rhombohedral BrKO3 (R3m), barium-for-potassium substitution (Ba_{K}), dopant: Ba, 25% by DFT-r2SCAN → average distance from the impurity site to the 9 nearest atoms 2.938 Å, relative variation of the volume per atom -3.987 %